DFT results

Compound, Case, Theory, Remark, ⁷⁵As isotropic hyperfine coupling constant a_iso [MHz], Axial hyperfine interaction parameter b for ⁷⁵As (where A∥ = a + 2b) [MHz]
As1 Ga1, "Fe_i, charge +2, spin 2, about C3v symmetry, nucleus: As with 1 Fe at 2.48 Å and 4 Ga at 2.51 to 2.55 Å, 2.48 Å from the atom with the most spin, mean of 3 alike", r2SCAN on HSE06 geometries, the isotropic part lacks core polarization; in a test radical the isotropic part was over 25% off the all-electron value, 11.2, 5.19